First-principles data

crystal	case	method	remark	energy change on moving the solute from a substitutional site in bulk NiSi<sub>2</sub> to the segregation site [eV]
Sb_Si substitutional defect at the Σ5 (210)[001] symmetric tilt GB in NiSi<sub>2</sub> (fluorite)	solute replacing Si at 1.0 Å from the GB plane, coverage of 1 atom per 1.30 nm²	r2SCAN	not checked against measurements	-1.16